r2SCAN gives a C dangling bond (backed by three C, a C on a Si site of the top layer) near the interface of SiO2 on the polar faces of 4H-SiC (model 4) (0.9 Å into the 4H-SiC from interface 1, the Si face, (0001), of 4H-SiC against SiO2, total charge +1, reaction: C-H + H in a bond of the channel → bare C + H2) (remark: one path at one site in one model; the bonds that change differ from those named; the same calculation in HSE06 missed its lab check) an energy of the transition state relative to the neutral dangling bond alone, H2 in the gas and a hole at the valence edge of 4H-SiC of 0.03 eV and an energy of the final state relative to the neutral dangling bond alone, H2 in the gas and a hole at the valence edge of 4H-SiC of -0.97 eV.